DFT results

HSE06 hybrid DFT gives an Ar$_{i}$ center in α-Si$_{3}$N$_{4}$ (remark: the carriers may be the host's own; a lower state may be missing; a charge may not be stable; the host's gap may be too narrow; this method missed its lab check) a trap level E$_{t}$ − E$_{v}$ (0/2-) of 5.55 eV and a trap depth E$_{c}$ − E$_{t}$ (0/2-) of 0.58 eV. PBEsol + Boltzmann transport with a constant mean free path gives Ta3Sn (space group Pm-3n) (r2SCAN structure) (remark: the same calculation in r2SCAN missed its lab check) an ordinary Hall coefficient R$_{0}$ in the weak-field limit at 295 K (negative for electron-like carriers) of 2.98 ×10⁻¹⁰ m³/C. r2SCAN meta-GGA predicts that an O atom (bonded to 1 In and 2 Zn; to 2 In and 2 Zn without the defect; 2.94 Å from the defect) at an O vacancy holding one H (charge -1; as H on metal; the missing O was bonded to 1 In, 1 Ga and 2 Zn; nearest metals Zn at 1.9 Å, Ga at 1.9 Å, In at 2.3 Å, Zn at 2.4 Å and Ga at 3.5 Å) in amorphous InGaZnO4 of low density (5.53 g/cm³) (remark: not checked against measurements; a learned potential made the glass; it may ionize in a larger cell; metals trap two of the electrons, and in HSE06 such forms are almost never as stable as charge +1; without the cell's charged background, about 0.2 eV higher per unit of positive charge; with the core hole its sign may differ) has a ΔE$_{B}$(O 1s, initial state) with respect to the pristine-film O average of -0.29 eV and an initial-state O 1s core-level binding energy shift relative to the same atom in the defect-free structure of -0.51 eV. ωB97M-V//ωB97X-D3(BJ) predicts that the gas-phase dissociative electron attachment e⁻ + GaHFCl → GaHCl + F⁻ (remark: not checked against measurements) has an E$_{th}$ (thermochemical, 0 K) of 2.08 eV. ωB97M-V//ωB97X-D3(BJ) predicts that the gas-phase dissociation W(CO)4(NCMe)⁺ → W(CO)3(NCMe) + CO⁺ (NCMe: acetonitrile) (remark: not checked against measurements; far from the other functionals) has a 0 K dissociation energy of 9.16 eV. B2GP-PLYP-D3(BJ)//ωB97X-D3(BJ) gives the F-loss channel forming IrCl3⁻ in DEA to gaseous IrFCl3 (remark: not checked against measurements; a ground state's spin is unsure) an E$_{th}$ (thermochemical, 0 K) of -0.25 eV. r2SCAN meta-GGA gives an isolated [111] wire in vacuum, 1.33 nm in diameter, of cubic Al1 Rh1 (space group Pm-3m) (54 atoms per repeat, as Al27Rh27) an average relaxation-induced bond strain with respect to the ideal as-cut geometry of -0.9 % and a max. NW cross-sectional width (nucleus to nucleus) of 11.9 Å. HSE06 hybrid DFT predicts that orthorhombic Al1 Pt2 (space group Pmma) (r2SCAN structure, axes b < c < a) has an a-axis ρ₀λ figure of merit in the constant-mean-free-path approximation of 48.4 ×10⁻¹⁶ Ω m², a product of bulk resistivity and electron mean free path for current along b, with constant mean free path of 45.2 ×10⁻¹⁶ Ω m², a (ρ₀λ)_c, constant mean free path of 75.3 ×10⁻¹⁶ Ω m² and a resistivity × mean free path (constant MFP, based on direction-averaged conductivity) of 53.5 ×10⁻¹⁶ Ω m². rev-vdW-DF2 gives NO adsorbed on bare NiSi(010), in the setting Pnma, whose b is the shortest axis (coverage 0.89 per nm², intact) (remark: not checked against measurements; the thin slab distorts; the surface is metastable, as it has a lower form; at best metastable, as a reacted form is lower in r2SCAN+rVV10) an energy of adsorption, negative when adsorption is favorable of -2.58 eV. RPBE predicts that the Al vacancy on Al-terminated D023 Al3Zr(103) (ideal cut, lowest-energy termination) (remark: not checked against measurements; this ideal face wouldn't be stable in equilibrium) has an effective energy of formation at 300 °C with respect to the bulk stoichiometric crystal of -0.21 eV. r2SCAN meta-GGA predicts that an O atom (bonded to 2 In and 2 Zn at 2.02 to 2.15 Å) in amorphous phase of In-Ga-Zn-O with 2:1:1 cation stoichiometry (defect-free, quenched sample 5) (remark: such values missed their lab check; a learned potential made the glass) has a C_Q(¹⁷O) of 1.62 MHz and an electric field gradient asymmetry parameter of 0.80. r2SCAN meta-GGA gives tetragonal (P42/nmc) Hf0.5Zr0.5O2 with Sn on 6.25% of the cation sites (stress-free, one quasi-random Hf15Zr15Sn2O64 cell) (remark: not checked against measurements; the tetragonal cell has distorted in this method) a min(a$_{pc}$, b$_{pc}$, c$_{pc}$) of 5.087 Å, an intermediate pseudo-cubic cell parameter of 5.092 Å and a longest pseudocubic lattice constant of 5.246 Å.